Simulation summary

crystal & space group & case & method & remark & result \\
\hline
Sr2HfSnS6 & P4mm & - & DFT (PBEsol) & - & DOS near E_F (about ±0.2 eV) 0.110 states/eV per atom \\
Ni4PdPtFe2 & Pmm2, orthorhombic & - & DFT (PBEsol) & - & DOS near E_F (about ±0.2 eV) 0.822 states/eV per atom; DOS spin polarization near E_F -61.17 %; maximum atom-resolved spin moment 2.999 μB \\
purple plague (AuAl2) & Fm-3m & +2% uniaxial strain along [110] & r²SCAN+D3(BJ) & - & DOS near E_F (about ±0.2 eV) 0.291 states/eV per atom; average band velocity magnitude at E_F 11.17 10⁵ m/s; elastic strain energy 2.602 meV per atom; longitudinal stress in uniaxial tension (+) or compression (−) 2.599 GPa \\
Zn2PtSc3 & P-3m1, trigonal & - & DFT (r2SCAN) & - & DOS near E_F (about ±0.2 eV) 0.598 states/eV per atom \\
CaLaZn & I4mm & +1.6% uniaxial strain along [100] & PBEsol+D3 & - & DOS near E_F (about ±0.2 eV) 0.915 states/eV per atom; average band velocity magnitude at E_F 2.616 10⁵ m/s \\
NbS & P-6m2, hexagonal & +2.25% biaxial strain in (0001), no Poisson relaxation & DFT (r2SCAN) & - & DOS near E_F (about ±0.2 eV) 0.655 states/eV per atom; average band velocity magnitude at E_F 5.349 10⁵ m/s; elastic strain energy 19.43 meV per atom; half-trace of the in-plane stress tensor (compression negative) 8.282 GPa \\
Sn2NiPd2Au & P3m1, trigonal & - & DFT-LDA & - & DOS near E_F (about ±0.2 eV) 0.399 states/eV per atom \\
ZnIr3La4 & Pmm2, orthorhombic & uniaxially strained by +1.5% along [100] & DFT (r2SCAN) & - & DOS near E_F (about ±0.2 eV) 0.640 states/eV per atom; elastic strain energy 1.057 meV per atom; longitudinal stress in uniaxial tension (+) or compression (−) 0.902 GPa \\
CrAs2Se6 & R3, rhombohedral & under biaxial strain of +1.6% in the (0001) plane & r²SCAN+rVV10 & - & DOS near E_F (about ±0.2 eV) 0.560 states/eV per atom; DOS spin polarization near E_F 79.07 %; maximum atom-resolved spin moment 2.924 μB; elastic strain energy 2.472 meV per atom; half-trace of the in-plane stress tensor (compression negative) 1.047 GPa \\
Au2PbBaAs2 & P-3m1, trigonal & - & LAK & - & DOS near E_F (about ±0.2 eV) 0.131 states/eV per atom \\
MnCo3Fe4 & Pmmm, orthorhombic & - & DFT (PBEsol) & doubtful & DOS near E_F (about ±0.2 eV) 1.279 states/eV per atom; DOS spin polarization near E_F 9.55 %; arithmetic mean of the Voigt and Reuss shear moduli 138.7 GPa; Hill-averaged Young's modulus 338.3 GPa; maximum atom-resolved spin moment 2.053 μB; polycrystalline Poisson's ratio ν (Hill average) 0.219 \\
SbInPAs & R3m, rhombohedral & - & rev-vdW-DF2 & doubtful: the cells may differ in a second way, such as a distortion that only some of them made, so their differences needn't come from the stated change & DOS near E_F (about ±0.2 eV) 0.188 states/eV per atom; average band velocity magnitude at E_F 4.329 10⁵ m/s \\
TiS & P-6m2, hexagonal & - & MVS & - & DOS near E_F (about ±0.2 eV) 0.158 states/eV per atom; average band velocity magnitude at E_F 2.496 10⁵ m/s \\
W2ZrC3 & Immm, orthorhombic & at the lattice parameters of ZrTa2C3 & DFT (PBEsol) & - & DOS near E_F (about ±0.2 eV) 0.471 states/eV per atom \\
TiV2CrN4 & R3m & - & DFT (PBEsol) & - & DOS near E_F (about ±0.2 eV) 0.650 states/eV per atom; DOS spin polarization near E_F 0.47 %; maximum atom-resolved spin moment 1.883 μB \\
Pb3Al2La2Ge & P3m1, trigonal & uniaxially strained by +1.6% along [11-20] & SG4 & - & DOS near E_F (about ±0.2 eV) 0.543 states/eV per atom \\